Computed values

compound & space group & system & method & remark & result \\
\hline
HfP & Fm$\bar{3}$m & (0 0 1)-oriented surface, slab thickness = 15.7 Å & PBEsol & - & DOS near E$_{F}$ (about ±0.2 eV) 0.399 states/eV per atom \\
ordered Hf$_{0.5}$Ti$_{0.5}$Si & Pmn2$_{1}$ & (1 0 0)-oriented surface, slab thickness = 3.7 Å & PBEsol & - & DOS near E$_{F}$ (about ±0.2 eV) 0.725 states/eV per atom \\
PdTe$_{2}$ & - & film, in (10$\bar{1}$0) orientation,, t ≈ 11 Å, outermost Te atoms replaced with P & PBE & - & DOS near E$_{F}$ (about ±0.2 eV) 0.485 states/eV per atom \\
CoCu & P6$_{3}$/mmc & (10$\bar{1}$0)-oriented surface, slab thickness = 8.6 Å & PBE & - & DOS near E$_{F}$ (about ±0.2 eV) 0.996 states/eV per atom; spin polarization near E$_{F}$ -66.60 %; max. atomic spin moment m$_{s}$ 1.782 Bohr magnetons \\
PtNiAl2 & P4/mmm & (110) surface, 10.5 Å film & revPBE & - & DOS near E$_{F}$ (about ±0.2 eV) 0.407 states/eV per atom \\
NiCuZn$_{2}$ & Pmmm & (1 1 0)-oriented surface, slab thickness = 8.4 Å & r2SCAN & doubtful & DOS near E$_{F}$ (about ±0.2 eV) 0.390 states/eV per atom \\
HfZrC2 & R-3m & (11-20) surface, 6.6 Å film & PBE & doubtful & DOS near E$_{F}$ (about ±0.2 eV) 0.240 states/eV per atom \\
bcc W & - & (1 1 0)-oriented surface, slab thickness = 6.7 Å & r2SCAN & - & DOS near E$_{F}$ (about ±0.2 eV) 0.780 states/eV per atom \\
NbMn & Cmmm & (0 1 0)-oriented surface, slab thickness = 6.7 Å & LDA & - & DOS near E$_{F}$ (about ±0.2 eV) 1.254 states/eV per atom; spin polarization near E$_{F}$ 0.31 %; max. atomic spin moment m$_{s}$ 1.504 Bohr magnetons \\
W$_{2}$Ag & Fmmm & (0 0 1)-oriented surface, slab thickness = 13.9 Å & r2SCAN & - & DOS near E$_{F}$ (about ±0.2 eV) 0.783 states/eV per atom \\
Li$_{2}$GaPTe & P4/mmm & (1 1 0)-oriented surface, slab thickness = 10.1 Å & PBE & doubtful & DOS near E$_{F}$ (about ±0.2 eV) 0.266 states/eV per atom \\
Al3Ni2 & - & (0001) film, about 10 Å thick, with In for the outermost Al & PW91 & - & DOS near E$_{F}$ (about ±0.2 eV) 0.355 states/eV per atom \\
TiSi & - & film, in (001) orientation,, with a thickness of about 10 Å & LDA & - & DOS near E$_{F}$ (about ±0.2 eV) 0.853 states/eV per atom \\
MoB$_{4}$ & Immm & (1 1 0)-oriented surface, slab thickness = 12.6 Å & revPBE & - & DOS near E$_{F}$ (about ±0.2 eV) 0.206 states/eV per atom \\
Hf$_{3}$Si$_{2}$ & P4/mbm & (1 0 0)-oriented surface, slab thickness = 14.0 Å & PBEsol & - & DOS near E$_{F}$ (about ±0.2 eV) 0.819 states/eV per atom \\
Ti & P6/mmm & (0001)-oriented surface, slab thickness = 9.3 Å & PBE & - & DOS near E$_{F}$ (about ±0.2 eV) 1.137 states/eV per atom \\
VSnS$_{4}$ & C2/m & 2D slab, 2-layer stack & LDA & - & DOS near E$_{F}$ (about ±0.2 eV) 0.405 states/eV per atom; spin polarization near E$_{F}$ 58.66 %; max. atomic spin moment m$_{s}$ 0.842 Bohr magnetons \\
LiGeSi & R3m & (11$\bar{2}$0)-oriented surface, slab thickness = 9.7 Å & PBE & - & DOS near E$_{F}$ (about ±0.2 eV) 0.298 states/eV per atom \\
bcc Mo & - & - & LDA & - & DOS near E$_{F}$ (about ±0.2 eV) 0.642 states/eV per atom; ⟨v$_{F}$⟩ 7.763 10⁵ m/s \\
YNbSi4 & Amm2 & - & RPBE & doubtful & DOS near E$_{F}$ (about ±0.2 eV) 0.188 states/eV per atom \\
WMo$_{6}$ & C2/m & (0 0 1)-oriented surface, slab thickness = 15.7 Å & RPBE & - & DOS near E$_{F}$ (about ±0.2 eV) 0.785 states/eV per atom \\
hexagonal close-packed Tc & - & (0001)-oriented surface, slab thickness = 13.2 Å & revPBE & - & DOS near E$_{F}$ (about ±0.2 eV) 0.804 states/eV per atom \\
VSe$_{2}$ & P$\bar{3}$m1 & 2D slab, 1-layer & r2SCAN & not the ground state & DOS near E$_{F}$ (about ±0.2 eV) 0.433 states/eV per atom; spin polarization near E$_{F}$ 33.63 %; max. atomic spin moment m$_{s}$ 1.071 Bohr magnetons \\
CuO & P42/mmc & (101) surface, 5.1 Å film & LDA & - & DOS near E$_{F}$ (about ±0.2 eV) 0.723 states/eV per atom \\